M-fergusonite TbNbO4 by first-order quasi-harmonic phonons in HSE06 (with r2SCAN's k-mesh correction) → share of the positive part of the expansion at 300 K that modes with a negative Grüneisen parameter cancel, by HSE06 0.00 %, thermal expansion along a at 300 K by HSE06 17.9 10⁻⁶/K, thermal expansion along b at 300 K by HSE06 13.4 10⁻⁶/K, thermal expansion along c at 300 K by HSE06 -1.9 10⁻⁶/K, lowest thermal expansion in any direction at 300 K by HSE06 -15.6 10⁻⁶/K, highest thermal expansion in any direction at 300 K by HSE06 35.0 10⁻⁶/K